First-principles data

Pb5Se4Te [C2/m], (100) surface plane, 12.6 Å thick film by r2SCAN meta-GGA -> ionisation energy 4.7 eV
Sr2Cl2BrI [R3m], (11-20) surface, 4.8 Å film by revPBE+D3 -> specific surface energy 0.3 J/m2
Ga3AlB2P6 [Pm], neutral point defect P_Ga (site 3 of 3), pure-element reservoirs, 24-atom supercell by MACE-MPA-0 (machine-learned potential) -> defect formation energy 1.1 eV
CoPdNiSi6 [Imm2], (100) surface, 7.7 Å film by r2SCAN meta-GGA -> average nearest-neighbour interatomic distance 2.328 angstrom, slab thickness d between the centres of the outermost atoms 6.025 angstrom, shortest interatomic distance d_min 2.265 angstrom
PtCu [R-3m] by SevenNet-0 (machine-learned potential) -> average volume per atom 14 Å3/atom
MgZnO2 [P3m1], neutral Zn-on-Mg antisite, under -1.5% of biaxial strain in the (0001) plane, 36-atom cell by HSE06@PBE -> theoretical maximum gap around the Fermi energy 3.508 eV, theoretical HOMO-LUMO gap 3.508 eV; vs experimental value: Mg0.5Zn0.5O (alloy): band gap = 4.5 eV (film)
GaInPSb [R3m], (11-20) surface plane, 4.2 Å thick film by DFT (PBEsol) -> specific surface energy 0.3 J/m2
SnGe2N4 [P21/m] by DFT (PBEsol) -> a 8.268 angstrom, b 3.190 angstrom, unit-cell edge length c 8.338 angstrom
face-centered cubic Ag, (111) surface plane, 12.0 Å thick film by EAM (force field) -> specific surface energy 0.9 J/m2; vs experimental value: Ag (Fm-3m): mean surface energy = 1.14 J/m² (crystal-vapor)
AgFeAs [P4/nmm], (001) surface, 6.0 Å film by DFT (PBEsol) (remark: doubtful) -> D(E) averaged from about 0.2 eV below to about 0.2 eV above EF 0.547 states/eV per atom
Ge3Si3N8 [P-6] by HSE06@PBE -> theoretical maximum gap around the Fermi energy 4.513 eV, theoretical HOMO-LUMO gap 4.513 eV
NbZr [P21/m] by SevenNet-l3i5 (machine-learned potential) (remark: doubtful: it relaxed to a cell whose proportions differ from the given one's by over 8%) -> average volume per atom 21 Å3/atom